DFT results

DFT-r2SCAN run on Rh2Si in Pnma, Co2Si-type structure, axes b < a < c, in tension along [100], other stresses relaxed finished: dilatation at 1% applied strain in tension = 0.3 %, dilatation at 2.5% applied strain in tension = 0.7 %, dilatation at 5% applied strain in tension = 1.4 %, dilatation at 7.5% applied strain in tension = 2.0 %, dilatation at 10% applied strain in tension = 2.6 %, dilatation at 12.5% applied strain in tension = 3.3 %
r²SCAN-D4/SMD//B3LYP-D4 run on rupture of the Si–N bond of Si(NHSiH3)2(NH2)-NH2 (a molecular model of silicon nitride) by the HF2⁻ anion together with the NH4⁺ cation in water, associative alternative to the most favorable pathway found, 1 M etchant as a preformed complex, 3 added explicit waters (remark: this method missed its lab check; ωB97M-V's Si-N barriers are far below those from measured etch rates) finished: largest free energy barrier at 25 °C measured from the reactants or any preceding minimum = 29.3 kJ/mol
r²SCAN+rVV10 run on single P adatom on the bare W termination of WC(0001) finished: d(ad–W), shortest, most stable site = 2.44 angstrom, vertical adatom height in the most favourable adsorption site, referenced to the clean surface's outermost atom = 1.76 angstrom, Bader partial charge at the energetically preferred site = -0.81 e, adatom local spin magnetic moment, magnitude, by Hirshfeld analysis at the energetically most favourable site = 0.00 μB
DFT-r2SCAN run on amorphous In-Ga-Zn oxide (In:Ga:Zn = 2:1:2), Ga atom (bonded to 4 O; 3.25 Å from the defect) at an O vacancy (charge +2; the missing O was bonded to 1 In and 3 Zn; nearest metals Zn at 1.9 Å, Zn at 2.4 Å, Zn at 2.4 Å, In at 2.6 Å and Zn at 3.1 Å) (remark: not checked against measurements; a learned potential made the glass; without the cell's charged background, about 0.2 eV higher per unit of positive charge; with the core hole its sign may differ) finished: Ga 1s binding energy shift without final-state effects, relative to the Ga average in the defect-free film = -0.40 eV, initial-state gallium 1s core-electron binding energy minus that of the same atom without the defect = -0.20 eV
PBEsol (partly with r²SCAN force constants) + T-matrix and Boltzmann transport run on alpha-Al2O3, Hf at the Al position, q = -1, defect density 1×10²⁰ cm⁻³, without phonon-carrier scattering, orientational average (remark: the same calculation in r2SCAN missed its lab check on dopants that give free carriers; the defect's scattering is probably a little low; may not be converged in the phonon mesh) finished: lattice thermal conductivity suppression (1 − κL/κL,0) at 300 K = 40 %, 1/κ_defective − 1/κ_pristine at 300 K = 18 m K/kW
r²SCAN+rVV10//rev-vdW-DF2 run on the reaction Sc(Me-amd)3(g) + 3 AlH3(N(CH3)3)(g) → Al3Sc(s) + 3 N(CH3)3(g) + 3 CH3CHNCH3(g) + 3 HCN(g) + 6 H2(g), Me-amd: N,N'-dimethylacetamidinate (remark: this method missed its lab check, putting depositions too far uphill) finished: reaction free energy at 300 °C with each gas at 1 bar = -0.51 eV
HSE06 on r²SCAN geometries run on low-density a-InGaZnO4 (ρ = 5.53 g/cm³), In atom (bonded to 5 O; 3.74 Å from the defect) at an O vacancy with one H 4.3 Å away (charge +1; as H on metal; the missing O was bonded to 3 Ga and 1 Zn; the metals nearest to the vacant site are Ga at 2.1 Å, Zn at 2.2 Å, Ga at 2.4 Å, Ga at 2.5 Å and Ga at 3.1 Å) (remark: such values missed their lab check, which had only other elements; a learned potential made the glass; the structure isn't a minimum in HSE06) finished: ¹¹⁵In quadrupolar coupling constant C_Q = 255 MHz
HISS run on F occupying the oxygen site in amorphous 10:1:1 In-Ga-Zn oxide, O site, d(O–In) = 2.15, 2.15, 2.21, 2.21 Å in the pristine structure (remark: a learned potential made the glass; not checked against measurements; one site in one model) finished: Fermi level, counted upwards from the conduction band minimum, at which the ion takes two electrons and parts into a neutral O vacancy and a distant ion (charge +1) = 0.49 eV
ωB97M-V//ωB97X-D3(BJ) run on gaseous SnMe2(NiPr2), name: (diisopropylamido)dimethyltin (remark: not checked against measurements) finished: adiabatic ionization energy = 5.81 eV
r²SCAN+rVV10 run on threefold-coordinated Ge atom bonded to three Si atoms near the interface of strain-relaxed Si0.75Ge0.25(001) with SiO2, 0.5 Å into the Si0.75Ge0.25 from interface 2, total charge 0, reaction: Ge• + NH3 → Ge-NH2 + H (remark: one path at one site in one model; the bonds that change differ from those named; the released atom ends up bonded, not free; the products have a lower arrangement; not checked against measurements) finished: ΔEFS vs. DB⁰ + NH3(g) = 0.95 eV
RPBE on r²SCAN geometries run on TiSi in Pnma, interstitial Ir diffusion, axes b < c < a (remark: not checked against measurements) finished: migration barrier Em (∥ [010]) = 1.59 eV, migration energy for three-dimensional diffusion = 1.59 eV, solution energy at the highest saddle point, relative to bulk Ir = 4.45 eV
HSE06-D3(BJ)//r²SCAN+rVV10 run on fluorinated rutile SnO2(110), with 9.3 F per nm², reaction Sn* + 4 F* + 3 Htfac(g) → Sn vacancy + SnF(tfac)3(g) + 3 HF(g) (tfac = trifluoroacetylacetonate) at a top Sn atom (originally bonded to 5 O and 1 F), 1.29 nm² cell (remark: r2SCAN+rVV10 missed its lab check on which materials etch; sensitive to the slab's thickness) finished: overall energy of reaction per atom etched = 5.47 eV
DFT-PBEsol run on 2-atom Mn cluster on H-terminated Ru(0001), H in fcc sites at full monolayer coverage, unreacted with the surface (remark: the same calculation in r2SCAN+rVV10 missed its lab check; rests on an intact structure that is metastable against reacting with the surface) finished: energy of the heaped or upright form relative to the flat-lying form = 1.89 eV
r²SCAN molecular dynamics run on bare TiN(111), ending in Ti, recoil ejection of N from the surface, single recoil event of 9.892 eV, N knocked outward at 0° to the surface normal, starting 1.14 Å below the highest atom, 6 N-Ti bonds to the substrate, 0.93 nm² supercell at 0 K finished: maximum restoring force on the N atom = 5.08 eV/Å, height gained by the nitrogen atom at the force maximum = 2.78 angstrom, trajectory angle to the surface normal upon detachment of the nitrogen = 4 °, lateral KE of the ejected N as it comes clear = 0.00 eV, slab kinetic energy as the N atom clears the surface = 0.26 eV, Δr_max of the slab atoms as the ejected N comes clear = 0.27 angstrom
DFT-r2SCAN run on monoclinic ZrO2 in P21/c, Ge-Nb pair (Ge_Zr–Nb_Zr), charge -1, atom: Ge with 3 O at 1.94 to 2.03 Å, part of the defect finished: ground-state Bader charge of Ge = 1.43 e
DFT-PBEsol run on bare Si(001)-2×1, band of the rock of NH2 bonded to Ge (one mode per cell) at the reacting site after the step NH3(g) → NH2* + H* (at neighbouring atoms of two dimers in one row (bare Ge and bare Ge)), A_cell = 2.4 nm² (remark: not checked against measurements; the product may have lower forms; rough, from few k-points) finished: in-plane infrared intensity Ix + Iy per cell = 61 km/mol